Ba2AuP (I41/amd, no. 141) was studied in r2SCAN, where its D_calc equals 5.67 g/cm3 and its cohesive energy Ec equals 3.72 eV atom⁻¹.

MnFe4Rh2 (I4/mmm, no. 139) was studied in r2SCAN, where its D_calc equals 8.87 g/cm3, its energy above the lowest-energy combination of other phases equals 19 meV/atom, its cohesive energy Ec equals 4.88 eV atom⁻¹ and its total DOS at the Fermi energy equals 0.55 per eV per atom.

Within r2SCAN, AlCrO3 (R-3, no. 148) is found to have a D_calc of 4.64 g/cm3, an energy above the lowest-energy combination of other phases of 16 meV/atom and a cohesive energy Ec of 5.98 eV atom⁻¹.

Within r2SCAN, NaIrGe3 (I4mm, no. 107) is found to have a D_calc of 7.38 g/cm3, an energy above the lowest-energy combination of other phases of 84 meV/atom, a cohesive energy Ec of 4.13 eV atom⁻¹ and a total DOS at the Fermi energy of 0.45 per eV per atom.

pyrite-type ZnS2 was studied in r2SCAN, where its D_calc equals 4.09 g/cm3, its energy above the lowest-energy combination of other phases equals 145 meV/atom and its cohesive energy Ec equals 2.97 eV atom⁻¹.

Cs2NiSb2 (I4/m, no. 87) was studied in r2SCAN, where its D_calc equals 3.78 g/cm3, its energy above the lowest-energy combination of other phases equals 133 meV/atom, its cohesive energy Ec equals 2.58 eV atom⁻¹ and its total DOS at the Fermi energy equals 0.13 per eV per atom.

YMgAl4 (P63mc, no. 186) was studied in r2SCAN, where its D_calc equals 3.17 g/cm3, its energy above the lowest-energy combination of other phases equals 35 meV/atom, its cohesive energy Ec equals 3.65 eV atom⁻¹ and its total DOS at the Fermi energy equals 0.51 per eV per atom. Measurements on YMgAl4 (MgZn2 type, P63/mmc) find a density of 3.48 g/cm³ (X-ray density, X-ray diffraction).

Cr3ReB2 (Fdd2, no. 43) (no spin) was studied in r2SCAN, where its D_calc equals 10.23 g/cm3, its cohesive energy Ec equals 5.32 eV atom⁻¹ and its total DOS at the Fermi energy equals 0.697 per eV per atom.